Computed values

## *CCHCHO → *CCHCO + *H over Pt(111)
optB88-vdW//rev-vdW-DF2 results
remark: not checked against measurements
Δ$_r$E for separately adsorbed species: -0.26 eV

## decomposition of chemisorbed or physisorbed AlClF to surface-bound AlCl and F on Al/Ru-terminated RuAl(110)
r2SCAN+rVV10//rev-vdW-DF2 results
remark: this method puts whole depositions too far uphill; the slab's lower magnetic state isn't used
Δ$_r$E for separately adsorbed species: 0.62 eV

## SiHCl$_3$(ads) → SiHCl$_2$(ads) + Cl(ads) on iPr-amd-precovered (1.3 nm⁻²) Co/Si-terminated CoSi(100), 1.56 nm² cell, iPr-amd: N,N'-diisopropylacetamidinate
rev-vdW-DF2 results
remark: not checked against measurements
Δ$_r$E for separately adsorbed species: -1.74 eV

## dissociation of SiBr$_3$Cl* into SiBr$_3$* and Cl* on the Si-terminated HfSi(210) surface (lattice parameters b < c < a)
r2SCAN+rVV10//rev-vdW-DF2 results
remark: not checked against measurements
Δ$_r$E for separately adsorbed species: -2.33 eV

## non-crystalline Ta$_3$N$_5$, reaction Ta-N + H2S → Ta-SH + H-N of one molecule with one Ta-N bond, at one 2.01 Å bond picked for a low transition state and as typical, with the attacked Ta bonded to 5 N, and the leaving N to 3 Ta at angles of 101° and 141° to the bond
r2SCAN on r2SCAN+rVV10 geometries results
remark: the same calculation in r2SCAN+rVV10 missed its lab check on reaction energies; a learned potential made the glass; other bonds change too; the search is unsure in glasses with a metal; the molecule falls apart with no barrier; the attacked bond doesn't fully break; includes a lasting rearrangement of the glass
energy change on reaction, starting from the free gas and the gas-free glass (negative when favoured): 0.56 eV

## clean (110) surface of Ta, reaction WF5* → WF4* + F* (further dissociation; following WF6 → WF5* + F*; the grafted W is bonded to four Ta of the surface), lateral cell area of 1.23 nm²
RPBE//r2SCAN+rVV10 results
remark: not checked against measurements; its electronic state is in doubt; the starting surface has a lower form
ΔE$_{rxn}$: -0.82 eV
ΔE$_r$ to the product at the lowest-energy site found: -0.87 eV

## reaction Ta(NH3)Cp(CO)4* → Ta(NH3)Cp(CO)3* + CO* on N-terminated ε-TaN(10-11)
rev-vdW-DF2 results
remark: this method puts whole depositions too far uphill
Δ$_r$E for separately adsorbed species: -2.01 eV

## surface reaction AlH$_2$Br* → AlH$_2$* + Br* on aluminum-terminated D023-ZrAl$_3$(110)
optB88-vdW//rev-vdW-DF2 results
remark: this method puts whole depositions too far uphill
Δ$_r$E for separately adsorbed species: 0.12 eV